When the point defect Ba(La) (18-fold site) in hexagonal La₂Cu₉Mn₃As₇ in P-6 (site fraction 1/4) is calculated with DFT (PBEsol) (remark: not the ground state), the lattice constant a is 9.739 Å, the lattice constant c is 4.018 Å, the mean distance from the doped site to its 18 nearest neighbours is 3.286 Å and the change in volume per atom is 1.199 %.
When Ag2CdI4 in I-42m is calculated with HSE06 hybrid DFT, the lattice constant a is 9.352 Å, the lattice constant b is 9.352 Å, the lattice constant c is 12.81 Å, the density is 4.954 g/cm³, the mean distance to the nearest neighbour is 2.834 Å and the mean distance from Ag to its 4 nearest neighbours is 2.864 Å.
When the point defect As(Sn) in 4H-SnS₂ in P6₃mc (site fraction 1/8) is calculated with r2SCAN+rVV10, the lattice constant a is 3.639 Å, the lattice constant c is 11.95 Å, the mean distance from the doped site to its 6 nearest neighbours is 2.522 Å and the change in volume per atom is -1.130 %.
We ran r2SCAN meta-GGA on monoclinic Au₈Ag₃ in C2/m and found that its lattice constant a is 9.241 Å, its lattice constant b is 4.106 Å, its lattice constant c is 10.48 Å, its density is 16.43 g/cm³, its mean distance to the nearest neighbour is 2.900 Å and its β of the conventional cell is 105.3 °.
We ran r2SCAN meta-GGA on hexagonal ZnS and found that its lattice constant a is 3.806 Å and its lattice constant c is 6.244 Å. Experiment gives it a = 3.811, c = 6.234 Å (wurtzite, from (10-10) surface unit mesh, LEED intensity analysis).
We ran r2SCAN meta-GGA on the point defect N(C) (next to 4 Si) in triclinic ordered Ge₁.₅Si₅.₅C in P1 (site fraction 1/4) and found that its lattice constant a is 3.723 Å, its lattice constant b is 6.351 Å, its lattice constant c is 12.65 Å and its change in volume per atom is 0.936 %.
We ran DFT (PBEsol) on LuNi2Al5 in Immm and found that its lattice constant a is 3.822 Å, its lattice constant b is 7.112 Å, its lattice constant c is 9.252 Å, its density is 5.643 g/cm³, its mean distance to the nearest neighbour is 2.430 Å and its mean distance from Lu to its 20 nearest neighbours is 3.331 Å.
When hexagonal Ta₂Ni₃Zn in P6₃/mmc is calculated with r2SCAN meta-GGA, the lattice constant a is 4.848 Å, the lattice constant c is 7.688 Å, the density is 12.81 g/cm³, the mean distance to the nearest neighbour is 2.481 Å and the shortest distance between two atoms is 2.352 Å.
When orthorhombic Sr₆IrRh in Amm2 is calculated with r2SCAN meta-GGA, the lattice constant a is 9.994 Å, the lattice constant b is 4.267 Å and the lattice constant c is 13.92 Å.
When the point defect Ta(Hf) in tetragonal HfNbAu in P4/nmm (site fraction 1/8) is calculated with r2SCAN meta-GGA, the lattice constant a is 3.436 Å, the lattice constant c is 9.468 Å, the mean distance from the doped site to its 14 nearest neighbours is 3.070 Å and the change in volume per atom is -0.742 %.
When triclinic Ag₂CuAsO₄ in P1 is calculated with r2SCAN meta-GGA, the lattice constant a is 4.998 Å, the lattice constant b is 5.059 Å and the lattice constant c is 5.293 Å.
We ran r2SCAN meta-GGA on tetragonal WPtCu in P4/nmm and found that its lattice constant a is 2.754 Å and its lattice constant c is 11.22 Å.